Computed values

* F-terminated Si(100)-(2×1) (one F per dimer atom), one impact of a neutral 25 eV Cl atom, incident along the normal, on a line that passes 1.31 Å from Si 2.5 Å below the top and 0.63 Å from Si 3.9 Å below the top, slab at 0 K: r2SCAN molecular dynamics (remark: one trajectory, not a mean) maximum depth d$_{max}$ of Cl below the topmost host atom (negative above it) 4.48 Å, distance of closest approach between the projectile and any F atom 2.14 Å, distance of closest approach between the projectile and any Si atom 1.59 Å, peak recoil kinetic energy of any single Si atom in the slab 10.36 eV, peak recoil kinetic energy of any single F atom in the slab 0.39 eV